DFT results

Crystal; Space group; Case; Functional; Result
GeNi4Zn3 (100) surface; I4/mmm, tetragonal; 5.7-Å-thick slab; DFT-r2SCAN; density of states within about 0.2 eV of the Fermi level 0.527 states/eV per atom
SiV5 (010) surface; Cmmm, orthorhombic; 12.2-Å-thick slab; HSE12s; density of states within about 0.2 eV of the Fermi level 0.628 states/eV per atom
BGaMn (110) surface; Cmmm, orthorhombic; 8.3-Å-thick slab; DFT-r2SCAN; "density of states within about 0.2 eV of the Fermi level 0.349 states/eV per atom; spin polarisation near the Fermi level 3.82 %; largest spin moment on one atom 2.879 μB"
Y2NiGe; P21/m; -; DFT-r2SCAN; density of states within about 0.2 eV of the Fermi level 0.337 states/eV per atom
AlGe2MgY; P3m1, trigonal; -; HISS; density of states within about 0.2 eV of the Fermi level 0.082 states/eV per atom
Mo4Ta2W3 (11-20) surface; P-3m1, trigonal; 6.7-Å-thick slab; SG4; density of states within about 0.2 eV of the Fermi level 0.961 states/eV per atom
YCr6Ge6; P6/mmm; (10-11) surface, 11.6 Å film; DFT-PBEsol; density of states within about 0.2 eV of the Fermi level 0.792 states/eV per atom
IrNi4Sc5; P4/mmm, tetragonal; -; DFT-PBEsol; "density of states within about 0.2 eV of the Fermi level 0.608 states/eV per atom; shear modulus (Hill average) 51.95 GPa; Young's modulus (Hill average) 137.5 GPa; elastic constant C11 192.8 GPa; elastic constant C12 96.25 GPa; elastic constant C13 102.3 GPa"
C2Hf4InSb (11-20) surface; P-6m2, hexagonal; 6.7-Å-thick slab; DFT-PBEsol; density of states within about 0.2 eV of the Fermi level 0.580 states/eV per atom
MoNi4; I4/m, tetragonal; -; HISS+SOC; density of states within about 0.2 eV of the Fermi level 0.555 states/eV per atom
Hf2ZrRhAu2Al3; Amm2; (010) surface, 17.4 Å film; r2SCAN+SOC; density of states within about 0.2 eV of the Fermi level 0.483 states/eV per atom
Mo3N2 (10-11) surface; R-3c, rhombohedral; 6.2-Å-thick slab; r2SCAN+SOC; density of states within about 0.2 eV of the Fermi level 0.602 states/eV per atom